First-principles data

compound	symmetry	case	functional	Debye characteristic temperature from elastic data [K]
ScS2	No. 12	-	PBEsol	434.1
MgGa2SnN4	No. 25	-	PBEsol	524.6
AuPb	No. 194	-	r²SCAN	127.6
Ca2IrBiO6	No. 148	-	PBEsol	368.7
Ru5Ni	No. 65	-	PBEsol	545.7
Ta2CrRu	No. 123	-	r²SCAN	378.1
TiTaRh5Pt	No. 25	at the lattice parameters of TiTaCo5Pt	PBEsol	594.1
Pb2MgSi2O7	No. 113	-	PBEsol	334.9
Sr3ZnS4	No. 123	-	PBEsol	330.3
TiVF6	I4/mmm	-	PET-OMat-S (machine-learned potential)	494.5
TlSbF6	No. 148	-	r²SCAN	172.5
Mg2SnSe4	No. 121	-	PBEsol	178.5
Sr3Al2In4	C2/m	-	PBEsol	246.7
YPd2Zn	R-3m	-	PET-OMAD-S (machine-learned potential)	258.9
MgWMn2B4	No. 47	at the lattice parameters of MgCrMn2B4	r²SCAN	733.3
YCuGa	No. 12	-	r²SCAN	347.7
Sc2InTe	R-3m	-	PBEsol	262.0
RbCuF6	No. 166	-	PBEsol	141.6
TlNiGaF6	P312	-	r²SCAN	245.0
Ir2Sn	Pnma	-	r²SCAN	291.6
La8W2Te4SeS	No. 12	-	r²SCAN	209.2
VRuPd2	P4/mmm	-	PBEsol	471.2
TaAg	No. 123	-	PBEsol	234.7
SrCuBi	P-6m2	-	r²SCAN	217.4